γ′-Ni3Al (space group Pm-3m), Zn substituting for Ni, 1 in 24 by r2SCAN => substitutional energy 0.1 eV
L12 FePd3, Re atom occupying a Pd lattice site, 1 of 24 replaced by optB86b-vdW (remark: doubtful: it includes the strain energy of another functional's geometry) => substitutional energy 1.0 eV
α-B (space group R-3m), Li substituting for B (6-fold site), 1 in 48 by MACE-MPA-0 (machine-learned potential) => substitutional energy 1.6 eV
tetragonal Ga2 Sb1 Y1 (space group P4/mmm, No. 123), Al atom occupying a Sb lattice site, 1 of 8 replaced by r²SCAN+SOC => substitutional energy 0.1 eV
tetragonal Cu1 H2 K1 (space group I-42d, No. 122), Mg atom occupying a Cu lattice site, 1 of 8 replaced by HSE06 (remark: doubtful: it includes the strain energy of another functional's geometry) => substitutional energy 1.7 eV
CdHgTe2 (space group P3m1), Al substituting for Cd (site 3 of 3), 1 in 9 by optB88-vdW (remark: doubtful: it includes the strain energy of another functional's geometry) => substitutional energy 0.1 eV
monoclinic ordered Cd0.5Hg0.5S0.75Se0.25 (space group Pm, No. 6), Cl atom occupying a Se lattice site, 1 of 4 replaced by HSE06 => substitutional energy 0.2 eV
tetragonal Hg3 Se4 Sn1 (space group I-42m, No. 121), In atom occupying a Hg lattice site (site 2 of 2), 1 of 12 replaced by PET-MAD-S 1.6 (machine-learned potential) => substitutional energy -0.8 eV
monoclinic Mg1 P2 Pt7 Sb2 (space group C2/m, No. 12), Sn atom occupying a Sb lattice site, 1 of 8 replaced by r2SCAN => substitutional energy 0.1 eV
orthorhombic K1 Na1 Pt1 Te2 (space group Cmc21, No. 36), Cl atom occupying a Te lattice site (7-fold site), 1 of 12 replaced by r2SCAN => substitutional energy 0.0 eV
Fe2Si (space group P-3m1), Mo substituting for Si, 1 in 12 by r2SCAN (remark: doubtful: it includes the strain energy of another functional's geometry) => substitutional energy 1.5 eV
hexagonal Cu1 In1 Sc1 (space group P63/mmc, No. 194), Nb atom occupying a Sc lattice site, 1 of 12 replaced by HSE06 => substitutional energy 1.2 eV